copper phosphide (Cu$_2$P$_7$) [C2/m, No. 12], (20$\bar{1}$) surface; r2SCAN; surface energy σ: 0.6 J/m²
ZnBeTe2 [P-4m2], (100) surface; r2SCAN; surface energy σ: 0.4 J/m²
LaGeSbO$_6$ [P312, No. 149], (11$\bar{2}$2) surface; r²SCAN+rVV10; surface energy σ: 1.3 J/m²
ruthenium gallium bismuth phosphide (RuGa$_{15}$Bi$_8$P$_8$) [P1, No. 1], (22$\bar{1}$) surface; r2SCAN; surface energy σ: 0.6 J/m²
Ba-Pd-Au compound BaPd$_2$Au$_3$ [P6/mmm, No. 191], (20$\bar{2}$1) surface; r2SCAN; surface energy σ: 1.0 J/m²
magnesium cadmium selenide (Mg$_2$CdSe$_3$) [Cc, No. 9], (010) surface; r²SCAN+rVV10; surface energy σ: 0.6 J/m²
aluminium selenide [Cc, No. 9], (130) surface; r2SCAN; surface energy σ: 0.5 J/m²
Y-Au-Zn compound Y$_2$Au$_2$Zn$_{15}$ [R$\bar{3}$m, No. 166], (01$\bar{1}$2) surface; r2SCAN; surface energy σ: 1.2 J/m²
copper germanide (Cu$_{13}$Ge$_2$) [P$\bar{1}$, No. 2], (010) surface; r2SCAN; surface energy σ: 1.3 J/m²
magnesium beryllium telluride (MgBe$_2$Te$_3$) [Cc, No. 9], (101) surface; r²SCAN+rVV10; surface energy σ: 0.5 J/m²
lithium metazirconate [C2/c, No. 15], (13$\bar{3}$) surface; r²SCAN+rVV10; surface energy σ: 1.1 J/m²
calcium cadmium telluride (CaCd$_4$Te$_5$) [P3m1, No. 156], (10$\bar{1}$0) surface; PBEsol; surface energy σ: 0.2 J/m²
Hf3GeC2 [P63/mmc], (10-11) surface; r2SCAN; surface energy σ: 2.2 J/m²
strontium bismuth oxide (SrBiO$_3$) [P2$_1$/c, No. 14], (10$\bar{1}$) surface; r²SCAN+rVV10; surface energy σ: 0.9 J/m²
Sc-Cu compound Sc$_2$Cu$_{17}$ [R$\bar{3}$m, No. 166], (01$\bar{1}$5) surface; r2SCAN; surface energy σ: 1.6 J/m²
La-Pt-Sn compound La$_{27}$Pt$_{17}$Sn [P1, No. 1], (010) surface; r2SCAN; surface energy σ: 0.8 J/m²
Sc-Ni-Al compound Sc$_3$Ni$_2$Al$_4$ [P$\bar{6}$, No. 174], (20$\bar{2}$1) surface, no spin; r2SCAN; surface energy σ: 1.8 J/m²
Sc3VN4 [Cmmm], (201) surface; r2SCAN; surface energy σ: 1.3 J/m²
TbZnGe [P63/mmc], (10-13) surface; r2SCAN; surface energy σ: 1.4 J/m²
Tc-Fe compound TcFe$_{12}$ [R$\bar{3}$, No. 148], (13$\bar{4}$1) surface; r2SCAN; surface energy σ: 2.6 J/m²
strontium bismuth niobium oxide [Cmc2$_1$, No. 36], (111) surface; r2SCAN; surface energy σ: 0.9 J/m²
Sr2CuTeO6 [I4/m], (112) surface; r²SCAN+U; surface energy σ: 1.1 J/m²
Ag$_8$Hg$_{16}$In$_7$NbSe$_{32}$ [P1, No. 1], (110) surface; r²SCAN+rVV10 (remark: perhaps lowered by a distortion); surface energy σ: 0.4 J/m²
Ag$_2$MgGeTe$_4$ [I$\bar{4}$, No. 82], (114) surface; r2SCAN; surface energy σ: 0.3 J/m²